DFT results

According to revPBE+D3(BJ), a 2D sheet of MgZnBr4 has an EA of 3.30 eV.
According to PBEsol, vanadium-site Fe (Fe_V) in Ta2V3Mn [R-3m] (1 of 12 replaced) has a substitution energy E_sub of -0.06 eV.
According to PBE0@PBE, the (110) surface of AlN [F-43m] (9.3 Å film) has a valence band maximum below the vacuum level of 7.02 eV. Experimentally, AlN (P63mc) has an ionisation energy of 9.5 eV (air-exposed epitaxial film, unchanged after sputter and anneal, synchrotron ARUPS).
At the PBEsol level, a sheet of Sn2Ge2S4TeSe3 (remark: doubtful) shows a vacuum work function of 5.47 eV.
According to HSE03, a 2D sheet of Pt2SSe3 (remark: doubtful) has an EA of 4.43 eV.
According to PW91, the c-BN(110) surface (d_slab = 3.8 Å) (remark: doubtful: it includes the strain energy of another functional's geometry) has a surface energy per unit area of 3.05 J m⁻².
At the PBE level, HfSnSe4 [I41/a] shows an E_f of -0.65 eV/atom.
According to PBE, a (010) film of Cd2SnO4 (about 10 Å thick) has a valence band maximum below the vacuum level of 5.76 eV.
According to PBE, the Li2HCl(11-20) surface [R-3m] (d_slab = 11.6 Å) has an EA of 1.79 eV.
At the PBEsol level, the zinc-blende GaN(110) surface [F-43m] (d_slab = 6.4 Å) shows an EA of 4.22 eV. Measurements on GaN (P63mc) find an electron affinity of 4.06 eV (approximate).
At the r2SCAN level, the (001) surface of η-AuSn4 [Ccce] (9.7 Å film) (remark: doubtful: it includes the strain energy of another functional's geometry) shows a surface energy per unit area of 0.44 J m⁻².
According to PBE, the In2Ga2PAs3(11-20) surface [R3m] (d_slab = 10.2 Å) has an EA of 4.11 eV.
According to MACE-MPA-0 (machine-learned potential), Mg2Zn2SnGe3O12 [R3] has a Debye temperature (elastic) of 529.6 K.
At the LDA level, S-site P (P_S) (next to 1 Nb and 2 Zr) in HfZrNbS6 [Cm] (16.7% P substitution) shows an electronic density of states near the Fermi level (within about 0.4 eV) of 0.197 states/eV per atom.
According to PBEsol, the TiTa(010) surface [Cmmm] (d_slab = 6.9 Å) has a vacuum work function of 4.78 eV.
According to PET-MAD-S 1.6 (machine-learned potential), a neutral Pt-on-Si antisite (6-fold site) in Pt2Si3 [P63/mmc] (30-atom cell, Si-rich) has an E_f of 1.38 eV.